Formula & Space group & Case & Functional & Remark & Result & observed \\
\hline
AlCu$_{2}$ & C2/c & - & r²SCAN & - & ρ 6.903 g/cc; ⟨d$_{NN}$⟩ 2.542 Å; a-axis length 7.709 Å; unit-cell parameter b 4.526 Å; lattice constant c 5.114 Å; conventional-cell β 123.8 ° & - \\
IrCoAl2 & P4/mmm & - & r²SCAN & - & ρ 10.19 g/cc; ⟨d$_{NN}$⟩ 2.503 Å; a-axis length 2.930 Å; lattice constant c 5.791 Å; average Al-site bond length (14 nearest neighbors) 2.696 Å & - \\
LuBiSi2O7 & C2 & - & r²SCAN & - & ρ 6.323 g/cc; ⟨d$_{NN}$⟩ 1.738 Å; a-axis length 6.963 Å; unit-cell parameter b 9.000 Å; lattice constant c 4.710 Å; conventional-cell β 100.7 ° & - \\
Co$_{2}$VTa & P2$_{1}$/m & - & r²SCAN & - & ρ 11.21 g/cc; ⟨d$_{NN}$⟩ 2.416 Å; a-axis length 4.839 Å; unit-cell parameter b 3.848 Å; lattice constant c 5.847 Å; conventional-cell β 107.9 ° & - \\
BeHg$_{4}$Se$_{2}$Te$_{3}$ & R3m & - & r²SCAN & - & ρ 7.313 g/cc; ⟨d$_{NN}$⟩ 2.651 Å; a-axis length 4.410 Å; lattice constant c 54.68 Å; average Be-site bond length (4 nearest neighbors) 2.552 Å & - \\
C$_{10}$H$_{10}$Cl$_{2}$CdN$_{6}$O$_{2}$ & P$\bar{1}$ & - & HSE06+D3 & - & ρ 2.113 g/cc; ⟨d$_{NN}$⟩ 1.277 Å; a-axis length 3.756 Å; unit-cell parameter b 6.482 Å; lattice constant c 14.22 Å; average Cd-site bond length (6 nearest neighbors) 2.554 Å & - \\
Al$_{2}$Au$_{6}$Ni$_{3}$Ir & P3m1 & - & r²SCAN & - & ρ 13.99 g/cc; ⟨d$_{NN}$⟩ 2.528 Å; a-axis length 4.142 Å; lattice constant c 12.82 Å; average distance from the Au site to the atoms in its nearest-neighbour shell 3.042 Å & - \\
AuPtTaMg & I$\bar{4}$m2 & - & r²SCAN & - & ρ 14.94 g/cc; ⟨d$_{NN}$⟩ 2.804 Å; a-axis length 5.850 Å; lattice constant c 15.52 Å & - \\
MoSbF6 & P3 & - & PBEsol & not the ground state & ρ 4.282 g/cc; ⟨d$_{NN}$⟩ 2.078 Å; a-axis length 5.485 Å; lattice constant c 14.81 Å & - \\
TlRhRuTi & F$\bar{4}$3m & - & r²SCAN & - & ρ 11.92 g/cc; ⟨d$_{NN}$⟩ 2.743 Å; a-axis length 6.334 Å; average Tl-site bond length (8 nearest neighbors) 2.743 Å & - \\
Al$_{3}$W$_{4}$ & I4/mmm & - & r²SCAN & - & ρ 12.57 g/cc; ⟨d$_{NN}$⟩ 2.709 Å; a-axis length 3.270 Å; lattice constant c 20.16 Å; average W-site bond length (9 nearest neighbors) 2.731 Å & - \\
Cu$_{2}$Ni$_{7}$ & C2/m & - & r²SCAN & - & ρ 9.272 g/cc; ⟨d$_{NN}$⟩ 2.443 Å; a-axis length 10.51 Å; unit-cell parameter b 3.501 Å; lattice constant c 5.520 Å; conventional-cell β 108.5 ° & - \\
NbZr$_{3}$CN$_{3}$ & P4/mmm & - & r²SCAN & - & ρ 7.329 g/cc; ⟨d$_{NN}$⟩ 2.268 Å; a-axis length 4.583 Å; lattice constant c 4.536 Å; average Nb-site bond length (6 nearest neighbors) 2.284 Å & - \\
AgHfF$_{6}$ & P4/mmm & P4/mmm-type order, 33% pairs of dissimilar atoms & PBEsol & - & ρ 4.226 g/cc; ⟨d$_{NN}$⟩ 1.995 Å & - \\
Al$_{2}$NiCo & P4/mmm & - & r²SCAN & - & ρ 6.191 g/cc; ⟨d$_{NN}$⟩ 2.458 Å; a-axis length 2.821 Å; lattice constant c 5.785 Å; average Co-site bond length (8 nearest neighbors) 2.452 Å & - \\
BaYbCu2Se2F2 & P4mm & - & PBEsol & - & ρ 7.622 g/cc; ⟨d$_{NN}$⟩ 2.412 Å; a-axis length 3.976 Å; lattice constant c 8.731 Å & - \\
Ni$_{9}$PtCo$_{2}$ & P4/mmm & - & PBEsol & - & ρ 10.75 g/cc; ⟨d$_{NN}$⟩ 2.442 Å; a-axis length 3.518 Å; lattice constant c 10.50 Å; average Co-site bond length (12 nearest neighbors) 2.458 Å & - \\
ReNaO$_{4}$ & I4$_{1}$/amd & - & PBEsol & - & ρ 4.538 g/cc; a-axis length 6.181 Å; lattice constant c 10.47 Å; average Na-site bond length (12 nearest neighbors) 3.207 Å & ReNaO4 (I41/a): density = 5.39 g/cm³ (298 K) \\
Ni$_{4}$CoY$_{2}$Si$_{3}$ & P$\bar{4}$m2 & - & PBEsol & - & ρ 6.420 g/cc; ⟨d$_{NN}$⟩ 2.429 Å; a-axis length 3.895 Å; lattice constant c 9.474 Å; average distance from the Si site to the atoms in its nearest-neighbour shell 2.298 Å & - \\
WGeO4 & Pnna & - & PBEsol & - & ρ 6.787 g/cc; ⟨d$_{NN}$⟩ 1.873 Å; a-axis length 5.524 Å; unit-cell parameter b 11.41 Å; lattice constant c 4.974 Å; average Ge-site bond length (4 nearest neighbors) 2.101 Å & - \\
Ga$_{2}$Ni$_{4}$Ir$_{2}$C & P4/mmm & - & r²SCAN & - & ρ 12.02 g/cc; ⟨d$_{NN}$⟩ 2.191 Å; a-axis length 3.759 Å; lattice constant c 7.537 Å; average Ga-site bond length (12 nearest neighbors) 2.663 Å & - \\
Pt$_{6}$SiSb & P4/mmm & - & PBEsol & - & ρ 17.73 g/cc; ⟨d$_{NN}$⟩ 2.728 Å; a-axis length 3.974 Å; lattice constant c 7.828 Å; average Pt-site bond length (12 nearest neighbors) 2.797 Å & - \\
SnSbF5 & P1 & - & rev-vdW-DF2 & - & ρ 4.931 g/cc; ⟨d$_{NN}$⟩ 2.128 Å; a-axis length 6.045 Å; unit-cell parameter b 6.320 Å; lattice constant c 7.146 Å; average Sn-site bond length (3 nearest neighbors) 2.274 Å & - \\
PbSnMo$_{6}$ & Pm$\bar{3}$ & +1.5% (001) biaxial strain & r²SCAN & - & ρ 10.88 g/cc; ⟨d$_{NN}$⟩ 2.616 Å; shortest center-to-vertex distance in the Sn coordination polyhedron 2.846 Å; maximum distance from Sn to its first-shell neighbors 2.894 Å; perpendicular strain ε$_{⊥}$ along the (001) normal -1.010 % & - \\
Ba$_{4}$Ge$_{3}$O$_{10}$ & I4/mmm & - & r²SCAN & - & ρ 6.868 g/cc; ⟨d$_{NN}$⟩ 2.128 Å; a-axis length 3.948 Å; lattice constant c 28.77 Å; average Ge-site bond length (6 nearest neighbors) 1.958 Å & - \\
Li2CaGeSe4 & I-42m & - & PBEsol & - & ρ 4.083 g/cc; ⟨d$_{NN}$⟩ 2.504 Å; a-axis length 6.886 Å; lattice constant c 7.589 Å; average Ca-site bond length (8 nearest neighbors) 3.173 Å & - \\
MnTl$_{2}$F$_{4}$ & I4/mmm & - & r²SCAN & - & ρ 7.328 g/cc; ⟨d$_{NN}$⟩ 2.284 Å; a-axis length 4.202 Å; lattice constant c 13.85 Å; average Tl-site bond length (9 nearest neighbors) 2.940 Å & - \\
AuInBa$_{6}$ & I4/mmm & - & r²SCAN & - & ρ 4.672 g/cc; ⟨d$_{NN}$⟩ 3.723 Å; a-axis length 5.993 Å; lattice constant c 22.48 Å; average In-site bond length (8 nearest neighbors) 3.544 Å & - \\
Zr2Nb2Si3 & C2/m & - & r²SCAN & - & ρ 5.955 g/cc; ⟨d$_{NN}$⟩ 2.509 Å; a-axis length 13.37 Å; unit-cell parameter b 3.705 Å; lattice constant c 5.206 Å; conventional-cell β 101.9 ° & - \\
CdAuAgSiSe$_{4}$ & I$\bar{4}$ & - & PBEsol & - & ρ 6.340 g/cc; ⟨d$_{NN}$⟩ 2.424 Å; a-axis length 5.836 Å; lattice constant c 11.71 Å; average Au-site bond length (4 nearest neighbors) 2.571 Å & - \\
B$_{6}$PBi$_{3}$Sb$_{2}$ & P3m1 & - & r²SCAN & - & ρ 7.319 g/cc; ⟨d$_{NN}$⟩ 2.229 Å; a-axis length 3.725 Å; lattice constant c 18.25 Å; average Bi-site bond length (4 nearest neighbors) 2.327 Å & - \\
LuY$_{4}$Sb$_{5}$ & I4/m & - & r²SCAN & - & ρ 6.391 g/cc; ⟨d$_{NN}$⟩ 3.077 Å; a-axis length 9.783 Å; lattice constant c 6.187 Å; average Lu-site bond length (6 nearest neighbors) 3.072 Å & - \\